Calculated properties

B1 Mg1 Sc1 in R-3m, rhombohedral; DFT (r2SCAN); worst-axis ρ_0λ: 26.6 ×10⁻¹⁶ Ω m²; current spin polarisation P: -19 %
TiFeSi2 in Immm; DFT (r2SCAN); theoretical VBM–CBM gap: 0.00 eV
Au2 Cs1 I8 U1 in C2/m, monoclinic; r2SCAN+rVV10; average Cs Bader charge: 0.85 e; average Au Bader charge: -0.02 e; average U Bader charge: 1.96 e; average I Bader charge: -0.35 e
Ba1 F7 Sr2 in C2/m, monoclinic; hybrid DFT (HSE06); theoretical minimum direct band gap: 2.82 eV